Calculated properties

Crystal; Space group; Case; Theory; Remark; Result; experiment
ZrSe2; -; 2D slab; GGA-PBE; -; electron affinity χ 5.12 eV; -
LaAlO3; I4/mcm; -; r²SCAN; doubtful: it includes the strain energy of another functional's geometry; heat of formation -3.68 eV per atom; LaAlO3 (perovskite, R-3c): formation enthalpy -1801.6 kJ/mol, or -3.7345 eV/atom (298 K)
RuCo; Pm; -0.75% biaxial strain in the (001) plane; GGA-PBEsol; -; "unit-cell edge length a 4.406 Å; lattice constant b 2.562 Å; unit cell dimension c 8.474 Å; D_calc 11.29 g cm⁻³; ⟨d_NN⟩ 2.509 Å; shortest Ru–X distance (X in the first shell) 2.511 Å"; -
In3AlP3As; P3m1; -0.75% uniaxial strain along [0001]; r²SCAN; -; computed E_gap 1.14 eV; -